Simulation summary

PBEsol run on monoclinic Ga₂Ni₄Zr₃HfSb₂ (space group C2, #5) (remark: doubtful) finished: mean electron effective mass = 0.56 electron masses